Simulation summary

With r2SCAN meta-GGA, we obtain for a substitutional P impurity at the C site (site 4 of 5) in monoclinic Nb4W2C5 [C2] (on 1 of 15 sublattice sites) an energy of substitution of 1.69 eV.
With rev-vdW-DF2, we obtain for Bi substituting for Ge in BaZrGeO5 [C2/c] (1 in 4) (remark: doubtful: it includes the strain energy of another functional's geometry) an energy of substitution of 3.26 eV.